DFT results

The Ag_Si defect in 3C-CSi (neutral charge state, spin magnetic moment 3 μB) was studied in PBEsol (remark: from a small supercell, whose images affect the defect strongly), where its d(Ag–C) for the 4 closest C atoms equals 2.11 Å and its force constant k of the Ag–C stretch (4 nearest C atoms) equals 6.6 eV/Å².